AlWNb₆ in Cmmm by PBEsol (remark: without LO-TO splitting) → highest Γ-point phonon frequency 338 cm-1
copper(I) tetracyanoborate (CuBC₄N₄) in P-43m by N12 (remark: without LO-TO splitting) → highest Γ-point phonon frequency 2362 cm-1
B₂PAs in P-4m2, 8 GPa by SOGGA11 (remark: without LO-TO splitting) → highest Γ-point phonon frequency 789 cm-1
Li3Ga in Fm-3m by SevenNet-l3i5 (machine-learned potential) (remark: without LO-TO splitting) → highest Γ-point phonon frequency 383 cm-1
Ni₂PtMn in P4/mmm by HSE06 (remark: without LO-TO splitting) → highest Γ-point phonon frequency 251 cm-1
Ga₂AgLiTe₄ in I-4, uniaxial strain ∥ [110]: +3.6%, transverse dimensions constant by PBEsol (remark: without LO-TO splitting) → highest Γ-point phonon frequency 301 cm-1
AlIn₄Sb₃P₂ in Cm, (001) biaxial strain, ε = -0.5% by PBEsol (remark: without LO-TO splitting) → highest Γ-point phonon frequency 406 cm-1
tin dioxide (SnO₂) in Pbca, (001) biaxial strain, ε = +1% by rigid-ion Morse (force field) (remark: doubtful: this method may have relaxed the cell to another structure than the given one; without LO-TO splitting) → highest Γ-point phonon frequency 813 cm-1 [measured: unstrained SnO2 (rutile, P42/mnm): highest zone-centre phonon = 782 cm⁻¹ (single crystal, B2g)]
HfScZnGa in I-4m2, on the lattice of HfTiZnGa by r2SCAN (remark: without LO-TO splitting) → highest Γ-point phonon frequency 280 cm-1
ordered BaS₀.₂₅Se₀.₇₅ in Cmmm, (100) biaxial strain, ε = -1.2% by r2SCAN (remark: without LO-TO splitting) → highest Γ-point phonon frequency 180 cm-1
AlCa₃O in Pm-3m, -1% axial strain in the [110] direction by SOGGA (remark: doubtful: the k-mesh, or the interpolation on it, may be too coarse; without LO-TO splitting) → highest Γ-point phonon frequency 293 cm-1
Ti2CuGe in P4/mmm, +0.5% biaxial strain in the (001) plane by HSE06 (remark: without LO-TO splitting) → highest Γ-point phonon frequency 331 cm-1